Computed values

## Si-I, B_Si–Al_Si center, charge -1, spin 1/2, about C3v symmetry, nucleus: Si with 3 Si at 2.34 to 2.37 Å and 1 Al at 2.46 Å, 3.99 Å from the atom with the most spin, mean of 3 alike
DD-PBE0 on HSE06 geometries results
remark: probably depends on the cell's size; the isotropic part lacks core polarization
isotropic HFCC of ²⁹Si: -2.31 MHz
b(²⁹Si) (A∥ = a + 2b): -2.18 MHz